Calculated properties

Task: estimate the r2SCAN+rVV10 result for perovskite CaZrO3 ((111) film at +2% biaxial strain, space group P21/c) (remark: not checked against measurements).
Answer: mean bond length of Ca 2.457 Å, shortest bond of Ca 2.338 Å, effective coordination number of Ca 6.3, largest displacement of Ca from its ideal site 0.31 Å, mean bond length of Zr 2.107 Å and shortest bond of Zr 2.093 Å

Q: What does r2SCAN+rVV10 give for the perovskite polymorph of CaTiO₃ ((111) film at -2% biaxial strain, space group P21/c) (remark: not checked against measurements)?
A: The mean bond length of Ca is 2.432 Å, the shortest bond of Ca is 2.298 Å, the effective coordination number of Ca is 7.6, the largest displacement of Ca from its ideal site is 0.26 Å, the mean bond length of Ti is 1.941 Å and the shortest bond of Ti is 1.927 Å.